{"formula": "Hf3Mo2WC3N3", "sg": "P31m", "xc": "r²SCAN", "remark": "doubtful: it includes the strain energy of another functional's geometry", "ΔE_mix vs. P3m1 HfMoCN and P3m1 HfWCN [meV/atom]": -0.886}